Computed values

Q: What does HSE06 with spin–orbit coupling give for holes in the valence band of Ba₃ThSe₇ [Imm2]?
A: The thermopower S with 1e+18 carriers/cm³ at 900 K is 737 μV/K, the thermopower S with 1e+19 carriers/cm³ at 900 K is 539 μV/K, the thermopower S with 1e+20 carriers/cm³ at 900 K is 342 μV/K and the thermopower S with 1e+21 carriers/cm³ at 900 K is 154 μV/K.

Task: estimate the r2SCAN with spin–orbit coupling result for holes in ZrBr [R-3m] (remark: The undoped crystal's own electrons and holes change the coefficient by 10 μV/K or more up to 10²⁰ per cm³ at 300 K, up to 10²⁰ at 600 K and up to 10²⁰ at 900 K, and the second set's often at heavier doping and lower temperature too. Those values, of which some even have their sign reversed, hang on the gap, and on giving electrons and holes the same relaxation time. r2SCAN usually makes a gap too narrow. HSE06 gives these bands a gap of 0.14 eV).
Answer: thermopower S with 1e+18 carriers/cm³ at 900 K -20 μV/K, thermopower S with 1e+19 carriers/cm³ at 900 K -18 μV/K, thermopower S with 1e+20 carriers/cm³ at 900 K -3 μV/K and thermopower S with 1e+21 carriers/cm³ at 900 K 42 μV/K

Task: estimate the r2SCAN with spin–orbit coupling result for conduction-band electrons in hexagonal trisodium bismuthide [P6₃/mmc] (remark: The undoped crystal's own electrons and holes change the coefficient by 10 μV/K or more up to 10¹⁸ per cm³ at 300 K, up to 10¹⁹ at 600 K and up to 10¹⁹ at 900 K, and the second set's often at heavier doping and lower temperature too. Those values hang on the gap, and on giving electrons and holes the same relaxation time. r2SCAN can close a real gap. HSE06 gives these bands a gap of 0.02 eV).
Answer: thermopower S with 1e+18 carriers/cm³ at 900 K -60 μV/K and thermopower S with 1e+19 carriers/cm³ at 900 K -80 μV/K

Task: estimate the HSE06 with spin–orbit coupling result for holes in Zn2TeSe [Cm].
Answer: thermopower S with 1e+18 carriers/cm³ at 900 K 615 μV/K, thermopower S with 1e+19 carriers/cm³ at 900 K 419 μV/K, thermopower S with 1e+20 carriers/cm³ at 900 K 237 μV/K and thermopower S with 1e+21 carriers/cm³ at 900 K 95 μV/K

Q: What does r2SCAN with spin–orbit coupling give for holes in the valence band of HoAgTe₂ [P4̄2₁m] (remark: The undoped crystal's own electrons and holes change the coefficient by 10 μV/K or more up to 10¹⁸ per cm³ at 900 K, and the second set's often at heavier doping and lower temperature too. Those values hang on the gap, and on giving electrons and holes the same relaxation time. r2SCAN usually makes a gap too narrow. In the DFT code and without spin-orbit coupling, HSE06 gives these bands a gap of 1.42 eV)?
A: The thermopower S with 1e+18 carriers/cm³ at 900 K is 589 μV/K, the thermopower S with 1e+19 carriers/cm³ at 900 K is 421 μV/K, the thermopower S with 1e+20 carriers/cm³ at 900 K is 238 μV/K and the thermopower S with 1e+21 carriers/cm³ at 900 K is 110 μV/K.

Q: What does HSE06 with spin–orbit coupling give for conduction-band electrons in SrZnPF [P4/nmm]?
A: The thermopower S with 1e+18 carriers/cm³ at 900 K is -524 μV/K, the thermopower S with 1e+19 carriers/cm³ at 900 K is -327 μV/K and the thermopower S with 1e+20 carriers/cm³ at 900 K is -148 μV/K.

Q: What does r2SCAN with spin–orbit coupling give for holes in the valence band of Bi₂Se₂S [Immm] (remark: The undoped crystal's own electrons and holes change the coefficient by 10 μV/K or more up to 10¹⁹ per cm³ at 300 K, up to 10²⁰ at 600 K and up to 10²⁰ at 900 K, and the second set's often at heavier doping and lower temperature too. Those values, of which some even have their sign reversed, hang on the gap, and on giving electrons and holes the same relaxation time. r2SCAN usually makes a gap too narrow. HSE06 gives these bands a gap of 0.10 eV)?
A: The thermopower S with 1e+18 carriers/cm³ at 900 K is -69 μV/K, the thermopower S with 1e+19 carriers/cm³ at 900 K is -46 μV/K, the thermopower S with 1e+20 carriers/cm³ at 900 K is 132 μV/K and the thermopower S with 1e+21 carriers/cm³ at 900 K is 126 μV/K.

Q: What does r2SCAN with spin–orbit coupling give for holes in the valence band of scandium sesquioxide [R3̄c] (remark: The holes are so heavy that they may hop rather than move in bands, which the calculation assumes)?
A: The thermopower S with 1e+18 carriers/cm³ at 900 K is 924 μV/K, the thermopower S with 1e+19 carriers/cm³ at 900 K is 726 μV/K, the thermopower S with 1e+20 carriers/cm³ at 900 K is 528 μV/K and the thermopower S with 1e+21 carriers/cm³ at 900 K is 329 μV/K.